Computed values

## ThTiB4 [Cmmm], neutral Th vacancy, 24-atom cell
r2SCAN results
density of states within about 0.4 eV of the Fermi level: 0.331 states/eV per atom

## CdSiH6 [R-3], neutral Cd vacancy, 32-atom cell
PBEsol results
density of states within about 0.4 eV of the Fermi level: 0.142 states/eV per atom

## GeS2Se2Si, point defect Sb_Ge in a sheet, 16.7% Sb substitution
PBEsol results
density of states within about 0.4 eV of the Fermi level: 0.162 states/eV per atom

## tetragonal Co12NbTa2W [I4/mmm]
PBEsol results
density of states within about 0.4 eV of the Fermi level: 0.978 states/eV per atom
energy of mixing from TaNbCo6 and TaWCo6 in the P4/mmm structure: -3.109 meV/atom